Calculated properties

Crystal  Space group  Theory  Result
Mg3O(CN2)2  R3m  r2SCAN meta-GGA  density 2.50 g/cm³; energy above competing phases 106 meV/atom; cohesive energy 5.33 eV/atom
FeF4  Cmcm  r2SCAN+U  density 2.96 g/cm³; energy above competing phases 80 meV/atom